Calculated properties

We ran RPBE//rev-vdW-DF2 on SiH₂I₂(ads) → SiHI₂(ads) + H(ads) on WSi₂(112) (tetragonal, Si termination, I precoverage 5.6 nm⁻²) (lateral cell area: 1.24 nm²) (remark: the surface itself rearranges; the layer rearranges into a higher form than its reference, and a lower one may exist; the layer has a lower arrangement that the search missed; the barrier may be too high, as the path starts above the reactants' lowest state; may include a further rebuilding of the surface; a lower path, on which other bonds change too, may exist) and found that its reverse Ea relative to isolated adsorbed products is 2.16 eV.